Task: estimate the r²SCAN result for monoclinic Ag2MgHfO4 (#10).
Answer: density 7.39 g/cm³, energy above competing phases 12 meV/atom and cohesive energy 5.36 eV/atom

Q: What does HSE06 give for orthorhombic RhSnF7 (#74)?
A: The calculated band gap is 3.47 eV.

Task: estimate the r²SCAN result for cubic Hf4V2O (#227).
Answer: density 11.68 g/cm³, energy above competing phases 67 meV/atom, cohesive energy 6.16 eV/atom and states at Fermi level 0.84 per eV per atom

Task: estimate the r²SCAN result for the (201) facet of cubic NbGe (#198).
Answer: surface energy 1.84 J/m2

Task: estimate the HSE06 result for Ba4Pd2ZrO8 (Immm).
Answer: calculated band gap 1.74 eV

Q: What does r²SCAN give for monoclinic BeAl2Si34C36 (#8)?
A: The formation energy is -0.27 eV/atom.

Task: estimate the r²SCAN result for the (110) facet of monoclinic PbIn15Se8S16 (#6).
Answer: surface energy 0.29 J/m2

In experiments on BeTe (F-43m), the band gap is 2.8 eV.
Q: What does G0W0 with spin-orbit coupling give for cubic BeTe (#216)?
A: The calculated band gap is 2.94 eV.